Computed values

monoclinic HfO2 (space group P21/c), Nb on Hf's site next to S on O's site, charge 0, spin 1/2, on the O site with 3 Hf at a mean 2.08 Å, about C1 symmetry, nucleus: Hf with 6 O at 2.04 to 2.34 Å and 1 S at 2.38 Å, 4.41 Å from the atom with the most spin | r2SCAN on HSE06 geometries (remark: hardly checked against measurements for such a metal; the isotropic part lacks core polarization) | ¹⁷⁷Hf isotropic hyperfine parameter a_iso: 21.6 MHz | dipolar ¹⁷⁷Hf hyperfine coupling constant T (A∥ = a_iso + 2T): 1.27 MHz
HfZrO4 (space group Pc), Al on Zr's site next to interstitial H, polar orthorhombic phase, Hf and Zr in alternate (001) planes, charge +1, spin 1/2, about C1 symmetry, nucleus: Hf with 7 O at 2.05 to 2.27 Å, 2.11 Å from the atom with the most spin | DD-PBE0 on HSE06 geometries (remark: a lower, rearranged state exists; the isotropic part lacks core polarization) | ¹⁷⁷Hf isotropic hyperfine parameter a_iso: -13.1 MHz | dipolar ¹⁷⁷Hf hyperfine coupling constant T (A∥ = a_iso + 2T): -0.35 MHz
HfSiO4 (space group #141), substitutional manganese on the hafnium site, charge +1, spin 2, about Cs symmetry, nucleus: Hf with 8 O at 2.06 to 2.38 Å, 3.9 Å from the atom with the most spin | PBEsol on HSE06 geometries (remark: hardly checked against measurements for such a metal; the ground state is unsure; the isotropic part lacks core polarization) | ¹⁷⁷Hf isotropic hyperfine parameter a_iso: -2.35 MHz | dipolar ¹⁷⁷Hf hyperfine coupling constant T (A∥ = a_iso + 2T): -0.07 MHz